According to PBEsol, tetragonal Nb<sub>4</sub>MoGe<sub>3</sub>(101) [I4/mcm] (4.5-Å-thick slab) has a work function of 4.44 eV.
At the r2SCAN level, the (100) surface of Fe7Si [I4/mmm] (3.9 Å film) shows a work function of 4.80 eV.
According to r2SCAN, tetragonal YFe<sub>4</sub>Sn<sub>6</sub>(001) [I-42m] (14.1-Å-thick slab) has a work function of 4.54 eV.
At the PBEsol level, the (100) surface of B19 TiAu [Pmma] (13.8 Å film) shows a work function of 4.55 eV.
According to PBEsol, monoclinic Sr<sub>3</sub>Cu<sub>2</sub>In<sub>4</sub>(110) [C2/m] (17.2-Å-thick slab) (remark: doubtful: the cells may differ in a second way, such as a distortion that only some of them made, so their differences needn't come from the stated change) has a work function of 3.26 eV.
At the HSE06 level, tetragonal Hf<sub>2</sub>VZn(110) [P4/mmm] (20.8-Å-thick slab) (remark: doubtful: the result may owe much to the strain of another method's geometry) shows a work function of 3.88 eV.
At the PBEsol level, triclinic CsVSSe<sub>2</sub>(100) [P-1] (10.9-Å-thick slab) (remark: doubtful) shows a work function of 3.75 eV.
At the r2SCAN level, tetragonal Pt<sub>4</sub>PdCu<sub>4</sub>(110) [I4/mmm] (11.3-Å-thick slab) shows a work function of 5.10 eV.
At the HSE06 level, a (001) surface slab of Hf<sub>2</sub>IrPd (~9 Å thick, indexed on the ordered crystal's axes, outermost Ir replaced by Rh) shows a work function of 4.07 eV.
According to TASK, the (110) surface of YScRuAg [P4mm] (4.7 Å film) has a work function of 2.94 eV.
At the HSE06+D3(BJ) level, a 2D slab of monoclinic PdTaF<sub>6</sub> [C2/m] (2L) shows a work function of 5.97 eV.
At the PBEsol level, orthorhombic Fe<sub>5</sub>Ir(100) [Cmmm] (6.1-Å-thick slab) shows a work function of 5.05 eV.
According to PBEsol, the (001) surface of Pd8GaTe2 [P-1] (12.7 Å film) (remark: doubtful: the cells may differ in a second way, such as a distortion that only some of them made, so their differences needn't come from the stated change) has a work function of 4.66 eV.
According to optB88-vdW, monoclinic Ba<sub>6</sub>O<sub>5</sub>F(010) [C2/m] (5.8-Å-thick slab) (remark: doubtful) has a work function of 0.59 eV.
At the r2SCAN level, orthorhombic Hf<sub>2</sub>MoPtSi<sub>2</sub>(110) [Pmn2<sub>1</sub>] (9.7-Å-thick slab) shows a work function of 4.21 eV.
At the TASK level, tetragonal Ta<sub>2</sub>Ir<sub>2</sub>AlSb(110) [I-42d] (6.4-Å-thick slab) shows a work function of 4.02 eV.
According to PBEsol, cubic MgRuCoGe(110) [F-43m] (10.4-Å-thick slab) has a work function of 4.31 eV.
At the PBEsol level, cubic MgZrPdZn(110) [F-43m] (18.3-Å-thick slab) shows a work function of 3.94 eV.
According to r2SCAN, a (10-10) surface slab of AuCu<sub>5</sub> (~12 Å thick ({11-20} of the parent hexagonal lattice)) has a work function of 4.37 eV.
According to HSE06, hexagonal manganese monogermanide(10-10) [P6/mmm] (15.9-Å-thick slab) has a work function of 4.43 eV.
According to HISS, tetragonal FeCoHfSi<sub>2</sub>(100) [I-4m2] (5.6-Å-thick slab) has a work function of 4.69 eV.
According to HISS, tetragonal ScRuIn(110) [I4mm] (11.8-Å-thick slab) (remark: doubtful) has a work function of 4.19 eV.
At the LDA level, the (101) surface of CaLa4N4 [I4/m] (8.9 Å film) shows a work function of 2.52 eV.
According to HSE06, orthorhombic IrGaGe<sub>2</sub>(010) [Cmcm] (12.8-Å-thick slab) has a work function of 4.62 eV.
According to HISS, orthorhombic Ti<sub>5</sub>NbIr<sub>6</sub>(010) [Immm] (10.5-Å-thick slab) has a work function of 4.21 eV.
According to rev-vdW-DF2, rhombohedral MgPd<sub>6</sub>Ga<sub>8</sub>(10-11) [R-3] (11.8-Å-thick slab) has a work function of 4.56 eV.
According to PBEsol, a (001) surface slab of MoPt<sub>6</sub>Ni<sub>5</sub> (~11 Å thick ({110} of the parent tetragonal lattice), outermost Ni replaced by Co) has a work function of 5.20 eV.
At the HISS level, orthorhombic Ni<sub>4</sub>GeSi<sub>3</sub>(010) [Pmn2<sub>1</sub>] (10.4-Å-thick slab) shows a work function of 4.90 eV.
According to HSE06+D3(BJ), a 2D slab of monoclinic RhNbSe<sub>2</sub>Te<sub>2</sub> [Pm] (2L) (remark: doubtful) has a work function of 5.12 eV.
According to PBEsol, cubic CuGaGe(110) [F-43m] (8.2-Å-thick slab) has a work function of 4.54 eV.
At the r2SCAN level, hexagonal Nb<sub>2</sub>CoNi<sub>3</sub>(10-10) [P6<sub>3</sub>/mmc] (4.1-Å-thick slab) (remark: doubtful) shows a work function of 4.04 eV.
According to LDA, the (100) surface of PtPd5 [C2/m] (4.5 Å film) has a work function of 5.64 eV.